DFT results

zinc-blende InP, Ru_In center, charge +1, atom: P with 1 Ru at 2.27 Å and 3 In at 2.63 Å, 2.3 Å from the defect by r²SCAN ΔSCF (remark: such values missed their lab check, which had only other elements; one k-point can split like atoms by about 0.3 eV) => P 2p binding energy shift with respect to the pristine bulk 0.58 eV, initial-state contribution to the P 2p core-level shift relative to the perfect crystal 0.70 eV, ΔE_B(P 2p) due to final-state effects (vs. the pristine host) -0.12 eV
wurtzite GaN, Be_Ga-P_N complex, charge +1, atom: P with 1 N at 1.89 Å, 1 Be at 2.14 Å and 3 Ga at 2.24 to 2.49 Å, part of the defect by PBEsol ΔSCF on r²SCAN geometries (remark: such values missed their lab check, which had only other elements) => P 2p core-level binding energy shift relative to substitutional P on the Ga site in charge state +2 -4.12 eV
3C-GaP, Te_P center, charge +1, atom: P with 4 Ga at 2.33 to 2.37 Å, 3.9 Å from the defect by r²SCAN ΔSCF (remark: such values missed their lab check, which had only other elements; one k-point can split like atoms by about 0.3 eV) => P 2p binding energy shift with respect to the pristine bulk 0.33 eV, initial-state contribution to the P 2p core-level shift relative to the perfect crystal 0.33 eV, ΔE_B(P 2p) due to final-state effects (vs. the pristine host) 0.00 eV
2H-MoS2 (P63/mmc), F on S's site next to P on S's site, 2H polytype, at the measured lattice, charge 0, atom: P with 3 Mo at 2.41 to 2.44 Å and 1 S at 3.12 Å, part of the defect by r²SCAN ΔSCF (remark: such values missed their lab check, which had only other elements) => P 2p core-level binding energy shift relative to substitutional P on the S site in charge state -1 0.45 eV, initial-state term of ΔE_B(P 2p) (reference: P on the S site, defect charge -1) 0.46 eV, final-state relaxation contribution to the P 2p BE shift (reference: P on the S sublattice at charge -1) -0.01 eV
HfSiO4 (I41/amd), P on Si's site next to P on Si's site, charge 0, atom: P with 4 O at 1.54 to 1.55 Å, part of the defect by HSE06 ΔSCF on r²SCAN geometries (remark: such values missed their lab check, which had only other elements) => P 2p core-level binding energy shift relative to substitutional P on the Si site in charge state +1 -0.29 eV
ZrSiO4 (I41/amd), La on Zr's site next to P on Si's site, charge 0, atom: P with 4 O at 1.53 to 1.55 Å, part of the defect by r²SCAN ΔSCF (remark: such values missed their lab check, which had only other elements) => P 2p core-level binding energy shift relative to substitutional P on the Si site in charge state +1 -0.44 eV, initial-state term of ΔE_B(P 2p) (reference: P on the Si site, defect charge +1) -0.46 eV, final-state relaxation contribution to the P 2p BE shift (reference: P on the Si sublattice at charge +1) 0.02 eV